Compound & Functional & Elastic shear modulus [GPa] & Elastic modulus (E) [GPa] & Poisson's ratio & Mass density [g/cm³] & Bulk modulus B [GPa] & Elastic anisotropy (universal index) \\
\hline
pyrochlore Hg₂Ta₂O₇ & DFT (r2SCAN) & 82.3 & 214 & 0.30 & 10.1 & 177 & 0.04 \\